Calculated properties

LaSc5Al4 in #123, (101)-oriented surface, 13.2 Å thin film; rev-vdW-DF2 (remark: doubtful: it includes the strain energy of another functional's geometry); surface energy γ 1.50 J/m^2
BaSr2S3 in #71, Sc_{Sr}, substitution level 1/10; r2SCAN meta-GGA; calculated largest gap near E_F 2.586 eV; calculated energy gap between occupied and unoccupied states 0.000 eV
Zr4NiCu in P4/mcc, (101) surface, 8.0 Å film; PET-OMat-S (machine-learned potential); surface energy γ 1.58 J/m^2
ScNaNb2O7 in #5; PET-OMat-S (machine-learned potential); bulk modulus B 92 GPa
chalcopyrite AgGaS2 in #122, Na_{Ga}, substitution level 1/10; r2SCAN-L (remark: doubtful: it includes the strain energy of another functional's geometry); energy of substitution 1.86 eV
Sn4BiTe5 in #87, (110)-oriented surface, 7.0 Å thin film; HSE06 hybrid DFT; calculated VBM–CBM gap 0.00 eV
La4Y6PdPt3 in #1; r2SCAN meta-GGA; V/N 28.6 Å^3/atom
Y5Bi4Se in #87; HSE06 hybrid DFT; average DOS within approximately ±0.2 eV of the Fermi level 0.205 states/eV per atom
BaGa2Si2 in #63, (100)-oriented surface, 8.5 Å thin film; DFT (PBEsol); WF 3.53 eV
Ag2Al2Se3Te in C2, Sb substituting for Te, 1 in 4; r2SCAN meta-GGA; energy of substitution 1.58 eV
YSc4Hf in Amm2, Zr substituting for Y, 1 in 6; DFT (PBEsol); energy of substitution -0.08 eV
AlAsO4 in #65; vdW-DF3-opt1; lowest optical phonon frequency at Γ (imaginary shown as negative) 155.7 cm⁻¹
Au8Ge in #139, (110)-oriented surface, 18.5 Å thin film; DFT (PBEsol); average DOS within approximately ±0.2 eV of the Fermi level 0.376 states/eV per atom
Mg3La2Pd2 in #12, (100)-oriented surface, 14.4 Å thin film; r2SCAN meta-GGA; WF 2.90 eV
Mn3Co in Fm-3m, (110) surface, 4.0 Å film; HSE06 hybrid DFT (remark: doubtful: it includes the strain energy of another functional's geometry); surface energy γ 1.01 J/m^2
SrPb2Ti3O9 in #6, Nb_{Ti} (site 2 of 3), substitution level 1/6; r2SCAN+SOC; calculated largest gap near E_F 2.411 eV; calculated energy gap between occupied and unoccupied states 0.000 eV
TaNb2Mo3 in #65, (010)-oriented surface, 4.6 Å thin film; HSE06 hybrid DFT (remark: doubtful: it includes the strain energy of another functional's geometry); surface energy γ 2.80 J/m^2
BaCaHgBi2 in #36, (010)-oriented surface, 9.3 Å thin film; DFT (PBEsol) (remark: doubtful: the gap is so narrow that the bands may be crossed or inverted); calculated VBM–CBM gap 0.07 eV
BaPdNiGa in #160, Zn_{Pd}, substitution level 1/8; HSE06 hybrid DFT; average DOS within approximately ±0.4 eV of the Fermi level 0.429 states/eV per atom
NbRu3Ge2 in P4/mmm, (110) surface, 6.3 Å film; r2SCAN+D3(BJ)+SOC; surface energy γ 2.02 J/m^2
BaScAuTe3 in #63, S_{Te} (3-fold site), substitution level 1/18; r2SCAN+SOC (remark: doubtful: it includes the strain energy of another functional's geometry); energy of substitution -0.59 eV
Sc2S3, F substituting for S (3-fold site) in a sheet, 1 in 21; r2SCAN meta-GGA; energy of substitution -2.04 eV
Zr6Co6LiNi2 in #71; r2SCAN meta-GGA; D_calc 7.512 g cm⁻³; ⟨d_NN⟩ 2.421 Å; length of lattice vector a 5.123 Å; b-axis lattice constant 7.418 Å; unit cell dimension c 11.93 Å; average distance from Li to its 4 nearest neighbors 2.452 Å
ordered PbSe0.5Te0.5 in #160, (11-20)-oriented surface, 8.7 Å thin film; r2SCAN meta-GGA; surface energy γ 0.29 J/m^2